Calculated properties

a Si vacancy near the interface of SiO2 on the polar faces of 4H-SiC, 1.3 Å into the 4H-SiC from interface 2, the C face, (000-1), of 4H-SiC against SiO2, at a site bonded to 4 C
functional: HISS
remark: one site in one model; shallow levels aren't counted; the defect moves or rebonds away from this site
thermodynamically stable charge state with E$_F$ at the 4H-SiC valence band maximum: 2 e
stable charge q for a Fermi energy at the 4H-SiC conduction-band edge: -1 e